[Meep, on r2SCAN] Ir1 O6 Sc2 (space group P4_2/mnm), gap: own, wavelength: 365, period: 100, width: 30, height: 150: wire-grid extinction ratio at 365 nm = 4.2 dB, wire-grid transmittance at 365 nm = 67 %
[r²SCAN] scandium oxysulfide (space group P-3m1): electronic permittivity = 5.82, lowest optical vibration at Γ = 197 cm⁻¹, highest vibration at Γ, with the longitudinal shift = 627 cm⁻¹
[G0W0 with spin-orbit coupling] olivine-type Mg2SiSe4: calculated band gap = 3.9 eV
[GGA-PBEsol] Mn3ZnN (space group Pm-3m) (remark: the magnetic order is undecided): net magnetic moment = 0.2 μB/atom
[r2SCANh, of the electrons alone, at long wavelengths] chalcopyrite BeSnAs2: birefringence = 0.089, refractive index = 3.269
[r²SCAN] Ag2 Ba1 S4 Si1 (space group I-42m): electronic permittivity = 5.75
[Boltzmann equation in r2SCAN] Mg2 N3 Ta1 (space group Cmc2_1): share of the lattice thermal conductivity that is tunnelling between modes at 300 K by the Boltzmann equation in r2SCAN = 0.45 %, ratio of the best direction's lattice thermal conductivity to the worst's at 300 K by the Boltzmann equation in r2SCAN = 1.20, lattice thermal conductivity in r2SCAN at 300 K in the worst direction = 31.4 W/(m K), mean width of the phonons, as a share of their frequency, at 300 K by the Boltzmann equation in r2SCAN = 0.59 %, mean lattice thermal conductivity at 300 K by the Boltzmann equation in r2SCAN = 33.75 W/(m K)
[an independent-particle absorption spectrum (r2SCAN, shifted to HSE06's gap)] zinc oxide: calculated height of the onset of absorption above the band gap = 0.01 eV, birefringence at 589 nm = 0.003, refractive index at 589 nm = 2.06; vs experimental value: size of the birefringence 0.016 (hexagonal, at 589 nm), refractive index 2 (visible)
[derived from AMSET without the carriers' screening of phonons (r2SCAN's bands fitted to HSE06's, with spin-orbit coupling), and from the phonons' Boltzmann equation (r2SCAN+rVV10)] Ag1 In1 Te4 Zn2 (space group I-4), temperature: 600, bands: hse06, carriers: electrons, doping: 19: peak figure of merit with electrons at 600 K for the lattice scaled from 300 K = 0.195
[r²SCAN] barium pentatitanate (space group P2_1/c): shear modulus = 71 GPa, Young's modulus = 183 GPa
[r2SCAN+rVV10] orthorhombic beryllium silicon nitride: formation energy = -1.5 eV/atom
[r²SCAN] Ba3 Ga2 O6 (space group I4/mmm): net magnetic moment = 0.0 μB/atom
[r²SCAN] Sc2 Sn1 Te1 (space group Cmcm): net magnetic moment = 0.0 μB/atom
[Boltzmann equation in the hybrid HSE06] wolframite-type GaTaO4 (space group P2/c), temperature: 300: mean lattice thermal conductivity at 300 K by the Boltzmann equation in HSE06 = 9.07 W/(m K), lattice thermal conductivity in its worst direction at 300 K by the Boltzmann equation in HSE06 = 6.45 W/(m K), ratio of the best direction's lattice thermal conductivity to the worst's at 300 K by the Boltzmann equation in HSE06 = 1.73, mean width of the phonons, as a share of their frequency, at 300 K by the Boltzmann equation in HSE06 = 1.95 %, share of the lattice thermal conductivity that is tunnelling between modes at 300 K by the Boltzmann equation in HSE06 = 5.25 %
[r²SCAN] Cu7 Zn9 (space group Pm-3m), (210) facet: surface energy = 1.4 J/m2
[HSE] wolframite-type scandium tantalate (space group P2/c), temperature: 300: lattice thermal conductivity along c at 300 K by the Boltzmann equation in HSE06 = 12.04 W/(m K)